DFT results

hexagonal TiReSe4 (space group #187) was studied in r²SCAN+rVV10, where its magnetic moment equals 0.1 μB/atom.